Calculated properties

Q: What does r2SCAN on r2SCAN+rVV10 geometries give for an F atom (bonded to Hf, and to Si of the surface) of intact adsorbed HfF4 on dehydrated amorphous SiO2 surface exposing strained silicon atoms and bearing 1.4 free OH groups per square nanometer (coverage 0.69 per nm²) (remark: one small patch, and a learned potential made the glass; the surface is metastable, as it has a lower form; partly dissociated, with a bond stretched by over 18%; at best metastable, as a reacted form is lower)?
A: The Bader atomic charge q(F) in the electronic ground state is -0.82 e, the final-state partial charge on F from Bader analysis, including the charge of the core hole is -0.03 e and the ΔN_Bader of the adsorbate (core-hole state minus ground state, overestimates charge transfer) is 0.18.

Q: What does DFT-r2SCAN give for H at an interstitial site in alpha-calcium fluoride (charge +1)?
A: The mean Bader charge on 2 F atoms at 1.1 Å from the defect centre is -0.81 e, the mean Bader charge on 2 Ca atoms at 2.3 Å from the defect centre is 1.67 e, the mean Bader charge on 8 F atoms at 3.0 Å from the defect centre is -0.85 e, the mean Bader charge on 3 Ca atoms at 3.4 Å from the defect centre is 1.69 e and the mean Bader charge on 4 F atoms at 4.2 Å from the defect centre is -0.84 e.

Q: What does r2SCAN on r2SCAN+rVV10 geometries give for an F atom (in F5H5HfN3W; bonded to W; accepting an H bond from N; one of 3 alike) of the adsorbed product of the step Hf-N-H* + WF6 → Hf-N-WF5* + HF (earlier: HfCl4 binds at N-H and loses Cl as HCl, then NH3 replaces the grafted group's Cl with NH2, releasing HCl (three times)) on β-Si3N4(0001) with 6.0 NH2 and 6.0 NH per nm² (coverage 0.67 per nm²) (remark: the product may have lower forms)?
A: The Bader atomic charge q(F) in the electronic ground state is -0.66 e, the final-state partial charge on F from Bader analysis, including the charge of the core hole is 0.03 e, the ΔN_Bader of the adsorbate (core-hole state minus ground state, overestimates charge transfer) is 0.16 and the max–min spread in initial-state F 1s chemical shifts among like atoms is 0.50 eV.

Task: estimate the r2SCAN on r2SCAN+rVV10 geometries result for an F atom (bonded to Xe, and to Al of the surface) of intact adsorbed XeF2 on pristine (0001) facet of α-phase Al2O3 (coverage 0.73 per nm²) (remark: at best metastable, as a reacted form is lower).
Answer: Bader atomic charge q(F) in the electronic ground state -0.75 e

Task: estimate the r2SCAN on r2SCAN+rVV10 geometries result for a surface F atom (bonded to Si, and to Al of the adsorbate; level with the adsorbate-free surface's top heavy atom) beside reacted AlMe3 (split into C2H6AlF (with F from the slab, on F) and CH3 (on Si)) on (2×1)-reconstructed Si(100) surface with each dimer atom capped by one F (coverage 0.85 per nm²) (remark: other products may be lower).
Answer: Bader atomic charge q(F) in the electronic ground state -0.90 e and final-state partial charge on F from Bader analysis, including the charge of the core hole -0.11 e

Task: estimate the r2SCAN on r2SCAN+rVV10 geometries result for an F atom (bonded to W; accepting an H bond from O; one of 4 alike) of intact adsorbed WF6 on amorphous HfO2 with 6.7 OH per nm² (coverage 0.84 per nm²) (remark: one small patch, and a learned potential made the glass; partly dissociated, with a bond stretched by over 18%; a bond of the surface opens).
Answer: Bader atomic charge q(F) in the electronic ground state -0.67 e, final-state partial charge on F from Bader analysis, including the charge of the core hole 0.02 e, ΔN_Bader of the adsorbate (core-hole state minus ground state, overestimates charge transfer) 0.26 and max–min spread in initial-state F 1s chemical shifts among like atoms 0.30 eV

Q: What does r2SCAN on r2SCAN+rVV10 geometries give for an F atom (bonded to Ti of the surface; one of 2 alike) of reacted SF6 (split into F4S (with no bond to the surface) and 2 × F (on Ti)) on TiN(111) slab capped by a complete O plane in place of the next N plane, with one O–H bond per three capping O atoms (coverage 1.08 per nm²) (remark: an idealized termination; other products may be lower)?
A: The Bader atomic charge q(F) in the electronic ground state is -0.66 e, the final-state partial charge on F from Bader analysis, including the charge of the core hole is 0.01 e and the ΔN_Bader of the adsorbate (core-hole state minus ground state, overestimates charge transfer) is 0.45.

Task: estimate the r2SCAN on r2SCAN+rVV10 geometries result for an F atom (bonded to Si of the surface) of reacted hexafluorobutadiene (split into C4F5 (on Co and Si) and F (on Si)) on adsorbate-free CoSi2(111) cut to expose an intact Si-Co-Si sandwich layer (coverage 0.91 per nm²) (remark: other products may be lower).
Answer: Bader atomic charge q(F) in the electronic ground state -0.85 e, final-state partial charge on F from Bader analysis, including the charge of the core hole -0.07 e and ΔN_Bader of the adsorbate (core-hole state minus ground state, overestimates charge transfer) 0.34